compound	space group	case	theory	remark	result
Rh5Pd4	I4/mmm	-	N12	-	electronic DOS in a window of about ±0.2 eV centered on the Fermi energy 2.123 states/eV per atom
RhCo6Pt	P-6m2	-	PBEsol+SOC	-	electronic DOS in a window of about ±0.2 eV centered on the Fermi energy 0.829 states/eV per atom; max. atomic spin moment ms 1.720 μB; maximum absolute local orbital moment 0.080 μB
Ba5Si	P4/mmm	-	PBEsol	-	electronic DOS in a window of about ±0.2 eV centered on the Fermi energy 1.387 states/eV per atom; arithmetic mean of the Voigt and Reuss shear moduli 6.67 GPa; Young's modulus (Voigt–Reuss–Hill average) 16.85 GPa; stiffness matrix element C11 26.55 GPa; stiffness matrix element C12 9.09 GPa; stiffness matrix element C13 6.23 GPa
SbBSe	R-3m	-	rev-vdW-DF2	-	electronic DOS in a window of about ±0.2 eV centered on the Fermi energy 0.139 states/eV per atom
La2Co2CSi2	C2/m	-	r²SCAN	-	electronic DOS in a window of about ±0.2 eV centered on the Fermi energy 0.578 states/eV per atom
CrRu3	Imm2	-	TPSS	-	electronic DOS in a window of about ±0.2 eV centered on the Fermi energy 1.005 states/eV per atom; average band velocity magnitude at EF 4.042 10⁵ m/s
B2 NiTi	Pm-3m	at 16 GPa	vdW-DF-cx	-	electronic DOS in a window of about ±0.2 eV centered on the Fermi energy 1.299 states/eV per atom; average band velocity magnitude at EF 3.660 10⁵ m/s
LiMgPtPb	F-43m	-	PBEsol	-	electronic DOS in a window of about ±0.2 eV centered on the Fermi energy 0.265 states/eV per atom; average band velocity magnitude at EF 9.633 10⁵ m/s; arithmetic mean of the Voigt and Reuss shear moduli 30.86 GPa; Young's modulus (Voigt–Reuss–Hill average) 82.20 GPa; stiffness matrix element C11 99.62 GPa; stiffness matrix element C12 72.28 GPa
MnSi2	P4/mmm	-	LDA	-	electronic DOS in a window of about ±0.2 eV centered on the Fermi energy 0.613 states/eV per atom; average band velocity magnitude at EF 5.119 10⁵ m/s
CoPt2Cu2Al	Fmm2	under an applied pressure of 3 GPa	EV93	-	electronic DOS in a window of about ±0.2 eV centered on the Fermi energy 0.812 states/eV per atom; spin polarization near EF -32.60 %; max. atomic spin moment ms 1.421 μB
CrMnF6	R-3	on the lattice of CrNiF6	PBEsol	-	electronic DOS in a window of about ±0.2 eV centered on the Fermi energy 0.524 states/eV per atom; spin polarization near EF 82.57 %; max. atomic spin moment ms 3.280 μB
RuCo2Ni	Cm	(010)-plane biaxial strain: +4.5%	r²SCAN	-	electronic DOS in a window of about ±0.2 eV centered on the Fermi energy 1.043 states/eV per atom; average band velocity magnitude at EF 2.805 10⁵ m/s; spin polarization near EF -56.82 %; max. atomic spin moment ms 2.012 μB
ScAg4Sn	F-43m	-	r²SCAN-L	-	electronic DOS in a window of about ±0.2 eV centered on the Fermi energy 0.718 states/eV per atom
Ti3CoPt2Si3	P3m1	(0001)-plane biaxial strain: +1%	r²SCAN	-	electronic DOS in a window of about ±0.2 eV centered on the Fermi energy 0.546 states/eV per atom; E_strain 2.030 meV per atom; ⟨σ∥⟩ (tension positive) 2.163 GPa
niobium gallium carbide MAX phase	-	+0.5% axial strain in the [0001] direction	PBEsol	-	electronic DOS in a window of about ±0.2 eV centered on the Fermi energy 0.426 states/eV per atom; E_strain 0.243 meV per atom; uniaxial stress (+ tensile, − compressive) 1.022 GPa
CaP2S4	I4/m	-	PBEsol	-	electronic DOS in a window of about ±0.2 eV centered on the Fermi energy 0.344 states/eV per atom
Cu3BiTe4	P-43m	-	PBEsol+D3(BJ)	-	electronic DOS in a window of about ±0.2 eV centered on the Fermi energy 0.692 states/eV per atom
ZrNiSi3	Cmmm	-	MS0	-	electronic DOS in a window of about ±0.2 eV centered on the Fermi energy 0.206 states/eV per atom
Al3Y3AgCuZn	P-6	-	LDA	-	electronic DOS in a window of about ±0.2 eV centered on the Fermi energy 0.559 states/eV per atom
Mo2ReS4Se2	Cm	(001)-plane biaxial strain: +0.75%	rev-vdW-DF2	doubtful: the average over energy may be far from the value at the Fermi level itself, and can even change the other way	electronic DOS in a window of about ±0.2 eV centered on the Fermi energy 0.606 states/eV per atom
MnBGe	P21/m	-	PBEsol	-	electronic DOS in a window of about ±0.2 eV centered on the Fermi energy 0.230 states/eV per atom
EuCoZn3	Pm-3m	-	PBEsol	-	electronic DOS in a window of about ±0.2 eV centered on the Fermi energy 1.105 states/eV per atom; spin polarization near EF 61.76 %; max. atomic spin moment ms 6.566 μB
In3Se4	R-3m	under an applied pressure of 1 GPa	r²SCAN+D3(BJ)	-	electronic DOS in a window of about ±0.2 eV centered on the Fermi energy 0.153 states/eV per atom
Zr4InGaC2	R-3m	-	PBEsol	-	electronic DOS in a window of about ±0.2 eV centered on the Fermi energy 0.335 states/eV per atom; arithmetic mean of the Voigt and Reuss shear moduli 81.00 GPa; Young's modulus (Voigt–Reuss–Hill average) 201.4 GPa; stiffness matrix element C11 276.8 GPa; stiffness matrix element C12 65.00 GPa; stiffness matrix element C13 69.70 GPa